First-principles data

Be₃La₂As₄ (P-6m2); PBE; DOS near EF (about ±0.4 eV): 0.209 states/eV per atom
W₃Ge₂Si₄ (C2/m); r2SCAN; DOS near EF (about ±0.4 eV): 0.128 states/eV per atom
Hf₂TaC₃ (Immm); r2SCAN; DOS near EF (about ±0.4 eV): 0.205 states/eV per atom
WMoSi₄ (P-1); PBE; DOS near EF (about ±0.4 eV): 0.132 states/eV per atom
NbWSSe3 (P3m1); revTPSS (remark: doubtful); DOS near EF (about ±0.4 eV): 0.401 states/eV per atom
Ta₃NbSi₄C₈ (I-4m2); WC; DOS near EF (about ±0.4 eV): 0.509 states/eV per atom
Sb₂Te₃ (antimony telluride) (Immm); LDA; DOS near EF (about ±0.4 eV): 0.579 states/eV per atom
Mg₂CdAs₂ (P-4m2); PBE; DOS near EF (about ±0.4 eV): 0.166 states/eV per atom; VRH shear modulus G: 25.45 GPa; Hill Young's modulus EH: 66.27 GPa; second-order elastic constant C11: 96.99 GPa; second-order elastic constant C12: 33.19 GPa; second-order elastic constant C13: 35.47 GPa
Ta₅NbN₃ (Cm); PBE; DOS near EF (about ±0.4 eV): 0.378 states/eV per atom
Ti₂TaNbO₈ (Immm); LAK; DOS near EF (about ±0.4 eV): 0.346 states/eV per atom; spin polarization around the Fermi energy: 78.70 %; max. atomic spin moment ms: 0.728 μ_B
NaLiBa6N2 (P-6m2); WC; DOS near EF (about ±0.4 eV): 0.663 states/eV per atom
MnP-type palladium monogermanide (Pnma); PW91; DOS near EF (about ±0.4 eV): 0.300 states/eV per atom